DFT results

| Formula | Symmetry | Case | Method | Remark | Result |
|---|---|---|---|---|---|
| amorphous In-Ga-Zn oxide (In:Ga:Zn = 3:1:2) | - | In atom (bonded to 5 O; 3.33 Å from the defect) at an O vacancy (charge +2; the missing O was bonded to 1 In, 1 Ga and 2 Zn; nearest metals Zn at 2.0 Å, Zn at 2.3 Å, In at 2.6 Å, Ga at 2.6 Å and In at 3.3 Å) | LAK on r2SCAN geometries | such values missed their lab check, which had only other elements; a learned potential made the glass | quadrupole coupling C_Q of ¹¹⁵In 247 MHz |
| pristine Co(0001) | - | inhibitor layer of butanal (bound by butanal → C4H7O* + ½ H2), 1.47 nm² supercell | optB88-vdW//r2SCAN+rVV10 | r2SCAN+rVV10 missed its lab check on layers' densities and losses | reaction energy per added molecule (from 4.1 to 4.8 per nm²) -1.04 eV; reaction energy per added molecule (from 4.8 to 5.4 per nm²) -0.72 eV; reaction energy per added molecule (from 5.4 to 6.1 per nm²) -0.41 eV; reaction energy per added molecule (from 6.1 to 6.8 per nm²) 1.22 eV |
| solid Ru(C11H16)(acac)2 (C11H16 has SMILES CC1=CCC2CC1CC=C2C) | - | C2/c phase, molecular solid, 4 formula units in each primitive cell | r2SCAN-D4//rev-vdW-DF2 | the same calculation in rev-vdW-DF2 missed its lab check on differences between like compounds | static sublimation energy (no vibrations) 115.1 kJ/mol; sublimation enthalpy at 298 K (estimated as the static energy minus 2RT) 110.1 kJ/mol; D4 dispersion part of the static sublimation energy 84.2 kJ/mol |
| conversion of adsorbed AlH(CH₃)₂Cl and adsorbed RuCl(CO)₃ into adsorbed Al(CH₃)₂Cl and adsorbed RuHCl(CO)₃ on Al-terminated RuAl(100) | - | - | harmonic transition-state theory on optB88-vdW//rev-vdW-DF2 | the same calculation in rev-vdW-DF2 missed its lab check on barriers; no saddle, as the path falls straight to the products | log10 of the forward rate constant in s⁻¹ (200 °C, per site at unit coverages) 1.4; log10 of the forward rate constant in s⁻¹ (300 °C, per site at unit coverages) 3.4; log10 of the forward rate constant in s⁻¹ (400 °C, per site at unit coverages) 4.9; log10 of the backward rate constant in s⁻¹ (300 °C, per site at unit coverages) 5.8 |
| orthorhombic disilicon dinitride oxide (Si₂N₂O) | Cmc2₁ | carbon on the nitrogen site (C_N), lowest-energy structure taken separately for each charge | HSE06 | not checked against measurements | relaxation volume (charge +1, Fermi level at the valence band top) 2.8 Å³; relaxation volume (charge +1, Fermi level at the conduction band bottom) 12.0 Å³; slope of the formation energy with tensile biaxial strain in the (001) plane (charge +1, Fermi level at the valence band top) 0 meV/%; slope of the formation energy with tensile strain under uniaxial stress along [100] (charge +1, Fermi level at the valence band top) 13 meV/% |
| otherwise H-covered Ge(001)-2×1 | - | reaction BH3(g) → BH2* + H* (dissociative adsorption) at the two atoms of one dimer (bare Ge and bare Ge), 2.56 nm² cell | r2SCAN+rVV10 | not checked against measurements | adsorption energy before reaction (negative if bound) -1.57 eV |
| amorphous HfO2 with 6.7 OH per nm² | - | reaction O-H* + Ru(EtCp)2 → O-Ru(EtCp)* + EtCpH (Ru(EtCp)2 = bis(ethylcyclopentadienyl)ruthenium) at a full inhibitor layer of 3-hexyne (bound by hexyne + H* → C6H11*; 2.5 per nm²), 1.19 nm² cell, gas at 10 Pa | transition-state theory on HSE06-D3(BJ)//r2SCAN+rVV10 | not checked against measurements; from a constrained structure, not a true saddle; one patch of a glass that a learned potential made; with estimated vibrations | log10 of the net rate per site in s⁻¹, ignoring competing reactions (150 °C) -28.5; log10 of the net rate per site in s⁻¹, ignoring competing reactions (250 °C) -23.4; log10 of the net rate per site in s⁻¹, ignoring competing reactions (350 °C) -19.9 |
| gas-phase silylation Ir(acac)(CO)2 + SiH4 → Ir(SiH3)(CO)2 + Hacac | - | Hacac: acetylacetone (enol), acac: acetylacetonate | ωB97M-V//ωB97X-D3(BJ) | not checked against measurements | reaction enthalpy at 298 K 133.5 kJ/mol; Gibbs energy of reaction at 100 °C and 1 bar 109.1 kJ/mol; Gibbs energy of reaction at 200 °C and 1 bar 102.5 kJ/mol; Gibbs energy of reaction at 300 °C and 1 bar 95.8 kJ/mol; Gibbs energy of reaction at 400 °C and 1 bar 89.2 kJ/mol |
| gaseous GeCl3(NH2) | - | - | PBE0-D3(BJ) | - | shortest Ge-Cl distance (centre to ligand) 2.120 Å; longest Ge-Cl distance (centre to ligand) 2.138 Å; Ge-N distance (centre to ligand) 1.799 Å; intrinsic atomic orbital charge on the central Ge 1.14 e; Bader charge on the central Ge 2.05 e |
| the reaction BH3* → BH2* + H* on Mo(110) precovered with 5.3 Cl per nm² | - | 1.12 nm² cell | optB88-vdW//rev-vdW-DF2 | the same calculation in rev-vdW-DF2 missed its lab check on clean surfaces' barriers; any barrier to entering the layer is left out | energy of the transition state relative to the gas-phase reactant -1.92 eV |
| amorphous SiO₂ with 1.4 free OH groups per nm² | - | one impact of a neutral 15 eV Ar atom, incident along the normal, aimed at a point 0.1 Å from the highest Si atom, on a line that passes 1.28 Å from O at the top and 1.96 Å from H 0.1 Å above the top, slab at 0 K, depths below the host's highest atom, negative above it | r2SCAN molecular dynamics | one trajectory, not a mean; a learned potential made the glass | depth of the projectile (at 1.3 fs) -3.09 Å; depth of the projectile (at 8.8 fs) -2.46 Å; depth of the projectile (at 16.3 fs) -1.83 Å; depth of the projectile (at 25.3 fs) -1.16 Å; depth of the projectile (at 35.8 fs) -0.65 Å; depth of the projectile (at 40.3 fs) -0.56 Å |
| alpha-Al2O3 | R-3c | Pd on Al's site, charge +1, no free-carrier scattering, averaged over directions | PBEsol (partly with r2SCAN force constants) + T-matrix and Boltzmann transport | the same calculation in r2SCAN missed its lab check on dopants that give free carriers; the defect's scattering is probably a little low | threshold defect concentration (lowering the lattice thermal conductivity at 300 K by 10%) 3.8e+19 cm⁻³; threshold defect concentration (lowering the lattice thermal conductivity at 300 K by 50%) 6.1e+20 cm⁻³ |
| two-atom system of uncharged In and Re in free space | - | lowest electronic state found, relative to the separated-atom limit | scalar-relativistic Hartree-Fock | not checked against measurements | interaction energy (0.9 Å apart) 448.8 eV; interaction energy (1 Å apart) 283.3 eV |
| amorphous indium gallium zinc oxide with an atomic ratio of In:Ga:Zn = 1:2:1 | - | H on metal at an O vacancy holding one H (charge +1) | r2SCAN | such values missed their lab check, which had only other elements; a learned potential made the glass; some sites include a lasting rearrangement of the glass | size of the quadrupole coupling C_Q of ²H (mean over 12 sites) 0.067 MHz; size of the quadrupole coupling C_Q of ²H (lowest of 12 sites) 0.044 MHz; size of the quadrupole coupling C_Q of ²H (highest of 12 sites) 0.089 MHz; scatter (1σ) of the size of the quadrupole coupling C_Q of ²H (over 12 sites) 0.015 MHz |
| hydrolysis of the Si–O bond in SiH₃–OSiH₃ (hydrogen silsesquioxane cluster model) in water | - | microsolvated by 3 additional waters, in pure water, associative channel | LC-ωPBE-D3(BJ)/SMD//B3LYP-D4 | this method missed its lab check | Gibbs energy barrier at 25 °C (largest rise from the reactants or any minimum reached first) 84.4 kJ/mol; log10 of the Eyring rate per bond in s⁻¹ (25 °C, in pure water) -2.0 |
| interstitial Cl in amorphous In-Ga-Zn oxide (In:Ga:Zn = 2:1:1) | - | at a site where it rests at charge -1 as a chloride ion, with Cl bonded to In at 2.42 Å, Ga at 2.61 Å, Fermi level at the conduction band minimum, against ½Cl2 | HSE06 (relaxed in HSE06) | a learned potential made the glass; not checked against measurements; one site in one model | formation energy (charge -1) -0.84 eV |
| amorphous InGaZnO₄ generated with a cooling rate of 3 K/ps | - | Zn atom (neighbours O at 1.96, 2.02 and 2.03 Å; H at 1.61 Å; nearest metal Zn at 2.65 Å; 1.61 Å from the defect) at an O vacancy holding one H (charge -1; as H on metal; the missing O was bonded to 2 In, 1 Ga and 1 Zn; nearest metals In at 1.3 Å, In at 2.1 Å, Ga at 2.3 Å, Zn at 2.7 Å and Ga at 3.4 Å) | r2SCAN ΔSCF | not checked against measurements; a learned potential made the glass; metals trap two of the electrons, and in HSE06 such forms are almost never as stable as charge +1; without the cell's charged background, about 0.2 eV higher per unit of positive charge | core-level Zn 2p binding-energy shift (relative to its element's mean in the defect-free film) 0.25 eV |
| gaseous Zr(SH) | - | name: (sulfanyl)zirconium | CCSD(T)//ωB97X-D3(BJ) | not checked against measurements | anion vertical detachment energy (the anion is rearranged) 1.65 eV |
| pristine Cu(111) | - | RuO4 adsorbed on a full inhibitor layer of ethanol (bound by EtOH → C2H5O* + ½ H2; 4.7 per nm²), less one molecule per cell,, 1.48 nm² supercell | transition-state theory on optB88-vdW//r2SCAN+rVV10 | not checked against measurements; the inhibitors move aside, over an unknown barrier; with estimated vibrations | Arrhenius activation energy of molecular desorption (250 °C) 2.96 eV; log10 of the rate constant of molecular desorption in s⁻¹ (150 °C) -18.3; log10 of the rate constant of molecular desorption in s⁻¹ (250 °C) -11.5; log10 of the rate constant of molecular desorption in s⁻¹ (350 °C) -7.0 |
| decomposition of chemisorbed or physisorbed SiCl₃N(CH₃)₂ to surface-bound SiCl₂N(CH₃)₂ and Cl on Co/Si-terminated CoSi(100) | - | - | harmonic transition-state theory on rev-vdW-DF2 | this method missed its lab check on barriers; DFT didn't follow the whole path | log10 of the backward rate constant in s⁻¹ (300 °C, per site at unit coverages) -2.1; log10 of the reaction probability per collision from the gas (300 °C) -0.5 |
| two-atom system of uncharged Sr and Mo in free space | - | head-on approach along the lowest potential curve found, at the stated c.m. energy | scalar-relativistic r2SCAN | not checked against measurements | distance of closest approach (at 1000 eV) 0.651 Å; distance of closest approach (at 3000 eV) 0.4656 Å |
| amorphous SiCN:H dielectric whose H atomic fraction is 39% (represented by Si₃₆N₂₂C₂₈H₅₄) | - | reaction Si-N + H2O → Si-OH + H-N of one molecule with one Si-N bond, initial state with the molecule next to one typical site: 1.72 Å bond, target Si with 4 N neighbors, leaving N with 3 Si neighbors, angles to the bond 120° and 127° | r2SCAN+rVV10 | the glass is a bond-switching model | Bader charge of the attacked Si 3.09 e; Bader charge of the leaving N -2.32 e; Bader charge of the molecule's O -1.23 e; Bader charge of the transferred H 0.62 e |
| perovskite-type SrTiO₃ | - | (111) film at +2% biaxial strain, space group Cc, pseudocubic axes a ≤ b ≤ c, single domain at 0 K and fixed strain | r2SCAN+rVV10 with PBEsol's Born charges and ε∞ | this method missed its lab check; functionals give different space groups; seems to include a switch that may be irreversible; the cell is polar, so this may be a frozen ferroelectric's response; r2SCAN+rVV10 missed a lab check of how strain shifts anatase's soft mode; omits the quantum motion that keeps real SrTiO3 non-polar | polarization induced by 1 MV/cm (normal to the film, in the softer sense) 23.06 μC/cm²; energy density stored at 1 MV/cm (normal to the film, in the softer sense) 4.25 J/cm³ |
| Mo(NH2)Br4 adsorbed on Mo/N-terminated β-Mo2N(001) | - | - | r2SCAN+rVV10//rev-vdW-DF2 | the same calculation in rev-vdW-DF2 missed its lab check; may include the slab's own magnetism | formation energy (against Mo(s), HBr(g), NH3(g) and H2(g)) -8.52 eV |